Calculated properties

According to r2SCAN+rVV10, ordered Cs1.5Rb0.5NiO2 [Amm2] has a largest single-site spin moment (m_max) of 1.312 Bohr magnetons and an enthalpy of mixing ΔH_mix from the I4/mmm end members Cs2NiO2 and Rb2NiO2 of 7.539 meV/atom.

At the HSE06 hybrid DFT level, Sr2CuPdCl8 [Fmmm] (remark: not the ground state; doubtful: two programs disagree under PBEsol) shows a largest single-site spin moment (m_max) of 0.654 Bohr magnetons.

At the DFT (PBEsol) level, PdRuF6 [R-3] (+1% biaxial strain in the (0001) plane, other dimensions held) (remark: doubtful: a reported test of magnetic order or of stability may not show what is said of it) shows a largest single-site spin moment (m_max) of 1.065 Bohr magnetons.

At the mBJ level, NiRe2O8 [P-3m1] (+3% biaxial strain in the (0001) plane, other dimensions held) shows a largest single-site spin moment (m_max) of 1.839 Bohr magnetons.